First-principles data

PBE0-D3(BJ) run on gas-phase reaction CuF2 → CuF + F finished: Cu-L bond length in the reactant (L = leaving ligand, bound through F) = 1.717 Å, sum of Wiberg-Mayer bond orders to the leaving ligand = 0.44, k_rel (relaxed force constant) of the bond undergoing dissociation = 429 N/m, total Bader charge of the departing ligand in the reactant complex = -0.69 e, non-ZPE-corrected dissociation energy to fragments in their unrelaxed geometries = 374 kJ mol⁻¹